Calculated properties

Calculations on a Ga_Al center in alpha-Al2O3 (-1 charge state, S = 1/2, symmetry close to C3) with r²SCAN on HSE06 geometries (remark: this charge is never the stable one) yield a total aluminum spin population of 0.04 electrons, a total gallium spin population of 0.43 electrons and a total oxygen spin population of 0.53 electrons.